DFT results

With DFT (r2SCAN), we obtain for Ce2AuP2O in C2/m a DOS near EF (about ±0.4 eV) of 0.639 states/eV per atom, a spin polarization near EF of 76.04 % and a highest spin moment of any atom of 0.886 Bohr magnetons.